Calculated properties

Formula & Space group & Method & Shear modulus (Hill average) [GPa] & Young's modulus (Hill average) [GPa] & Highest zone-centre vibration of the computed cell [cm⁻¹] & Energy of mixing from MgZrRh and ZnZrRh in the P4/nmm structure [meV/atom] & Poisson's ratio (Hill average) & Longitudinal speed of sound in a polycrystal [km/s] \\
\hline
MgZn3Zr4Rh4 & I4mm & MACE-MPA-0 (machine-learned potential) & 50.66 & 133.9 & 272.3 & -7.436 & 0.322 & 4.874 \\